Computed values

1. YbOBr (space group P4/nmm), sheet, 3 layers: optB86b-vdW cleavage energy 0.33 J/m²
2. TiMo3Se2Te6 (space group P3m1), neutral Se vacancy (next to 3 Mo), 36-atom cell: DFT (LDA) density of states within about 0.4 eV of the Fermi level 0.423 states/eV per atom
3. Mg5Rh4Pt (space group P4/mmm), (110) surface, 8.7 Å film: DFT-r2SCAN surface energy 1.66 J/m²
4. BiIn$_{3}$Se$_{6}$(010) (space group #11), 8.3 Å thick film: r²SCAN+rVV10 ionization energy 6.06 eV